DFT results

transition state of the gas-phase oxygen transfer Rh(EtCp) + N2O → RhO(EtCp) + N2, on the singlet potential energy surface by ωB97X-D3(BJ) (remark: spin-contaminated) → breaking nitrogen–oxygen bond distance 1.24 Å, order of the breaking nitrogen-oxygen bond from Mayer analysis 1.51, distance between the Rh and O atoms of the bond being made 3.15 Å, Rh–O Mayer bond order (forming bond) 0.09